Calculated properties

Crystal	Symmetry	System	Method	Result
orthorhombic Mg$_{10}$InAs	Amm2, orthorhombic	-	DFT (PBEsol)	electronic DOS in a window of about ±0.4 eV centered on the Fermi energy 0.395 states/eV per atom
orthorhombic ZrTi$_{2}$NbB$_{8}$	Cmmm, orthorhombic	-	DFT (PBEsol)	electronic DOS in a window of about ±0.4 eV centered on the Fermi energy 0.200 states/eV per atom; excess enthalpy over a mechanical mixture of P6/mmm ZrNb$_{3}$B$_{8}$ and P6/mmm ZrTi$_{3}$B$_{8}$ -10.08 meV atom⁻¹
monoclinic RuCoIrNiSi$_{8}$	P2/m, monoclinic	-	DFT (PBEsol)	electronic DOS in a window of about ±0.4 eV centered on the Fermi energy 0.357 states/eV per atom
rhombohedral MoAl$_{5}$	R-3c, rhombohedral	-	LAK	electronic DOS in a window of about ±0.4 eV centered on the Fermi energy 0.235 states/eV per atom
orthorhombic LaAu	Cmcm, orthorhombic	potassium substitutional on lanthanum (KLa), 1 in 12	DFT (PBEsol)	electronic DOS in a window of about ±0.4 eV centered on the Fermi energy 0.813 states/eV per atom
monoclinic Fe$_{2}$CoNiB$_{4}$	Pm, monoclinic	-	WC	electronic DOS in a window of about ±0.4 eV centered on the Fermi energy 0.560 states/eV per atom; spin polarization ratio near the Fermi energy -39.04 %; largest local spin magnetic moment μ$_{spin}$ 0.701 μB
hexagonal Nb$_{3}$CN$_{2}$	P-6m2, hexagonal	-	DFT (PBE)	electronic DOS in a window of about ±0.4 eV centered on the Fermi energy 0.389 states/eV per atom
Hf2TiN3	Immm	-	DFT (PBE)	electronic DOS in a window of about ±0.4 eV centered on the Fermi energy 0.383 states/eV per atom